Simulation summary

tetragonal Ni2PdPtFe2 (P4/mmm, #123), (101) face, 10.2 Å film
functional: r2SCAN meta-GGA
work function Φ: 4.51 eV

trigonal Zn7CaO8 (P3m1, #156), substitutional mercury on the zinc site (Hg(Zn)) (site 3 of 3), 14.3% Hg
functional: r2SCAN meta-GGA
cell parameter a: 6.737 angstrom
unit cell dimension c: 5.296 angstrom
⟨d⟩ from the doped site to its 4 NNs: 2.259 angstrom
relative change in mean atomic volume: 4.981 %

trigonal GaRhMg (P31m, #157), neutral rhodium vacancy defect (Vac(Rh)) (next to 6 Ga and 3 Mg), 27-atom cell
functional: r2SCAN meta-GGA
average outward displacement of the defect's nearest neighbors: -0.001 angstrom
maximum host-atom displacement Δr_max: 0.087 angstrom

tetragonal CuAgLa2 (P4/mmm, #123)
functional: HSE06 hybrid DFT
DOS within ~0.2 eV of E_F: 0.747 states/eV per atom
mean carrier speed at the Fermi energy: 4.993 10⁵ m/s